{"formula": "tetragonal Ti2C (titanium carbide)", "sg": "#141", "case": "vanadium replacing Ti, site fraction 1/16", "xc": "vdW-DF-cx", "remark": "doubtful: it includes the strain energy of another functional's geometry", "substitution energy E_sub [eV]": 0.5}